Computed values

Compound & Case & Functional & Remark & Result \\
\hline
surface decomposition of CH$_{2}$C(CH$_{2}$)NH* to CH$_{2}$C(CH$_{2}$)N* + H* on the Al termination of NiAl(100) & - & optB88-vdW//rev-vdW-DF2 & the same calculation in rev-vdW-DF2 missed its lab check & activation barrier from the adsorbed reactant 1.24 eV \\
dissociation of adsorbed N$_{2}$H$_{4}$ into 2 adsorbed NH$_{2}$ on Mo(321) at an acac precoverage of 1.8 nm⁻² & 1.67 nm² cell, acac: acetylacetonate & r²SCAN+rVV10//rev-vdW-DF2 & the same calculation in rev-vdW-DF2 missed its lab check on clean surfaces' barriers; the layer has a lower arrangement that the search missed & activation barrier from the adsorbed reactant 0.17 eV; reverse activation barrier from the separately adsorbed products 3.93 eV \\
the reaction RhH(CO)4* → Rh(CO)4* + H* on Rh(111) precovered with 6.0 NH per nm² & 1.01 nm² cell & optB88-vdW//rev-vdW-DF2 & the same calculation in rev-vdW-DF2 missed its lab check on clean surfaces' barriers; a bond is so stretched that an adsorbate may be little more than its pieces; the layer rearranges into a higher form than its reference, and a lower one may exist; an adsorbed state may be short-lived; it may split as it lands; the top lies below the separated reactants or products & activation barrier from the adsorbed reactant -0.06 eV \\
surface decomposition of SiIN(CH$_{3}$)$_{2}$* to SiN(CH$_{3}$)$_{2}$* + I* on the Si termination of Mo$_{5}$Si$_{3}$(110) & - & r²SCAN+rVV10//rev-vdW-DF2 & the same calculation in rev-vdW-DF2 missed its lab check & activation barrier from the adsorbed reactant 0.20 eV \\
*CH$_{3}$C(CH$_{3}$)CH$_{3}$ → *CH$_{3}$C(CH$_{2}$)CH$_{3}$ + *H on the Hf/N-terminated HfN(100) facet & - & r²SCAN+rVV10//rev-vdW-DF2 & the same calculation in rev-vdW-DF2 missed its lab check & activation barrier from the adsorbed reactant 1.48 eV \\
the reaction AlH(Cp)* → Al(Cp)* + H* on Al-terminated Ni2Al3(10-11) & - & optB88-vdW//rev-vdW-DF2 & the same calculation in rev-vdW-DF2 missed its lab check & activation barrier from the adsorbed reactant 0.24 eV \\
the reaction SiH3CH3* → SiH2CH3* + H* on Ni/Si-terminated NiSi(010) (axes b < a < c) & - & r²SCAN+rVV10//rev-vdW-DF2 & the same calculation in rev-vdW-DF2 missed its lab check; the barrier may be too low, as DFT didn't follow the whole path & activation barrier from the adsorbed reactant 0.18 eV; energy of the transition state relative to the gas-phase reactant -0.89 eV \\
the reaction N(CH3)3* → CH3N(CH2)CH3* + H* on Al/Ru-terminated RuAl(110) & - & rev-vdW-DF2 & this method missed its lab check & activation barrier from the adsorbed reactant 0.60 eV; energy of the transition state relative to the gas-phase reactant -0.51 eV \\
the reaction CCCH2CH2CH(O)CO* → CCCH2CH2CHO* + CO* on Ir(100) & - & r²SCAN+rVV10//rev-vdW-DF2 & the same calculation in rev-vdW-DF2 missed its lab check & activation barrier from the adsorbed reactant 0.61 eV \\
Si$_{2}$Cl$_{6}$* dissociation to 2 SiCl$_{3}$* on the Si termination of CoSi$_{2}$(111), precovered with 16.1 Si per nm² & periodic surface cell of 1.12 square nanometres & rev-vdW-DF2 & this method missed its lab check on clean surfaces' barriers; a lower path, on which other bonds change too, may exist; only an estimate, as no saddle converged & activation barrier from the adsorbed reactant 1.38 eV; energy of the transition state relative to the gas-phase reactant 0.90 eV \\
transfer of one hydrogen atom from AlH(CH$_{3}$)$_{2}$* to the surface, leaving Al(CH$_{3}$)$_{2}$*, on Al/Ir-terminated IrAl(110) with Ir preadsorbed at an areal density of 15.6 nm⁻² & periodic surface cell of 1.02 square nanometres & RPBE//rev-vdW-DF2 & a bond is so stretched that an adsorbate may be little more than its pieces; a pose with a barely broken bond is lower; an adsorbed state may be short-lived; it may split as it lands & activation barrier from the adsorbed reactant 0.43 eV \\
the reaction SiH(CH3)3* → SiH(CH3)2* + CH3* on Ru(0001) precovered with 11.8 F per nm² & 1.02 nm² cell & optB88-vdW//rev-vdW-DF2 & the same calculation in rev-vdW-DF2 missed its lab check on clean surfaces' barriers; only an estimate, as no saddle converged & activation barrier from the adsorbed reactant 2.01 eV; energy of the transition state relative to the gas-phase reactant 0.98 eV \\
dissociation of adsorbed SiH$_{3}$N(CH$_{3}$)$_{2}$ into SiH$_{2}$N(CH$_{3}$)$_{2}$* and H* on Si-terminated NiSi$_{2}$(111) bearing 5.2 CH$_{2}$CHCH$_{2}$ per nm² & periodic surface cell of 1.15 square nanometres & r²SCAN+rVV10//rev-vdW-DF2 & the same calculation in rev-vdW-DF2 missed its lab check on clean surfaces' barriers; the surface itself rearranges; the layer has a lower arrangement that the search missed; the search may have missed a lower arrangement of the layer; the barrier may be too low, as DFT didn't follow the whole path & activation barrier from the adsorbed reactant 2.09 eV \\
the reaction Ti(CH3CH(CH3)O)4* → Ti(CH3CH(CH3)O)3* + CH3CH(CH3)O* on Si-terminated C54-TiSi2(111) precovered with 2.8 CH3CH(CH3)O per nm² & 1.82 nm² cell & rev-vdW-DF2 & this method missed its lab check on clean surfaces' barriers; the surface itself rearranges; the search may have missed a lower arrangement of the layer & activation barrier from the adsorbed reactant 1.39 eV; energy of the transition state relative to the gas-phase reactant 0.41 eV \\
the reaction MoBr4* → MoBr3* + Br* on Si-terminated hexagonal MoSi2(10-11) & - & optB88-vdW//rev-vdW-DF2 & the same calculation in rev-vdW-DF2 missed its lab check; the surface itself rearranges; it probably has a faster way to split & activation barrier from the adsorbed reactant 0.12 eV; energy of the transition state relative to the gas-phase reactant -3.00 eV \\
the reaction Cu(P(CH3)3)(Cp)* → Cu(P(CH3)3)* + (Cp)* on Al-terminated θ-CuAl2(001) precovered with 3.3 (Cp) per nm² & 1.83 nm² cell & optB88-vdW//rev-vdW-DF2 & the same calculation in rev-vdW-DF2 missed its lab check on clean surfaces' barriers; the barrier may be far too high, as the path may not begin at the reactant's lowest pose; the surface itself rearranges; the layer rearranges into a higher form than its reference, and a lower one may exist; the search may have missed a lower arrangement of the layer & activation barrier from the adsorbed reactant 0.36 eV \\
the reaction HfCpCl3* → HfCl3* + (Cp)* on Si-terminated HfSi(210) (axes b < c < a) & - & RPBE//rev-vdW-DF2 & DFT didn't follow the whole path & activation barrier from the adsorbed reactant 0.82 eV; energy of the transition state relative to the gas-phase reactant 0.35 eV \\
*SiHOCH(CH$_{3}$)$_{2}$ → *SiOCH(CH$_{3}$)$_{2}$ + *H on the Si/Ti-terminated Ti$_{5}$Si$_{3}$(0001) facet & - & RPBE//rev-vdW-DF2 & the program warned about an electronic state; the barrier may be too low, as DFT didn't follow the whole path & activation barrier from the adsorbed reactant 0.76 eV \\
dissociation of adsorbed SiH$_{2}$Cl$_{2}$ into SiHCl$_{2}$* and H* on the Co/Si-terminated (100) surface of CoSi at a Cp precoverage of 1.9 nm⁻² & periodic surface cell of 1.56 square nanometres & rev-vdW-DF2 & this method missed its lab check on clean surfaces' barriers & activation barrier from the adsorbed reactant 0.26 eV; reverse activation barrier from the separately adsorbed products 0.26 eV; energy of the transition state relative to the gas-phase reactant -1.61 eV \\
SiH$_{3}$CH$_{3}$(ads) → SiH$_{2}$CH$_{3}$(ads) + H(ads) on NbSi$_{2}$(10-12) (Si termination, F precoverage 16.3 nm⁻²) & periodic surface cell of 1.53 square nanometres & optB88-vdW//rev-vdW-DF2 & the same calculation in rev-vdW-DF2 missed its lab check on clean surfaces' barriers; the surface itself rearranges; it may split as it lands; the layer has a lower arrangement that the search missed; the layer rearranges into a higher form than its reference, and a lower one may exist; may include a further rebuilding of the surface & activation barrier from the adsorbed reactant 1.65 eV \\
CH$_{3}$I* → CH$_{3}$* + I* on Al/Cu-terminated η2-CuAl(001) (axes b < c < a) & - & optB88-vdW//rev-vdW-DF2 & the same calculation in rev-vdW-DF2 missed its lab check & activation barrier from the adsorbed reactant 0.42 eV; energy of the transition state relative to the gas-phase reactant -0.23 eV \\
the reaction Ta(CH3)3Cl2* → Ta(CH3)2Cl2* + CH3* on Si-terminated TaSi2(10-12) precovered with 17.7 Ta per nm² & 1.53 nm² cell & RPBE//rev-vdW-DF2 & the surface itself rearranges; it may split as it lands; the layer has a lower arrangement that the search missed; the saddle is mainly another motion than the bond's breaking & activation barrier from the adsorbed reactant 0.47 eV \\
MoO$_{2}$Br$_{2}$(ads) → MoOBr$_{2}$(ads) + O(ads) on Mo$_{3}$Si(110) (Si termination, H precoverage 14.8 nm⁻²) & periodic surface cell of 1.35 square nanometres & RPBE//rev-vdW-DF2 & the layer rearranges into a higher form than its reference, and a lower one may exist; the barrier may be too high, as the path starts above the reactants' lowest state & activation barrier from the adsorbed reactant 1.07 eV \\
reaction Sc(CH3NCH2)(N(CH3)2)* → Sc(N(CH3)2)* + CH3NCH2* on Sc/Si-terminated ScSi(010) (axes c < a < b) & - & optB88-vdW//rev-vdW-DF2 & the same calculation in rev-vdW-DF2 missed its lab check & activation barrier from the adsorbed reactant 2.04 eV \\